Computed values

compound & symmetry & system & functional & remark & result \\
\hline
VNbTaN$_{3}$ & Amm2, orthorhombic & C substitutional on N (next to 2 Ta and 4 V), 6.67% C substitution & TPSS & doubtful & electronic density of states near the Fermi level (within about 0.4 eV) 0.214 states/eV per atom \\
rocksalt caesium iodide & - & neutral Cs on the I site, 32-atom supercell & DFT-PBEsol & - & average nearest-neighbor outward relaxation at the defect site 0.272 Å; maximum host-atom displacement 0.272 Å \\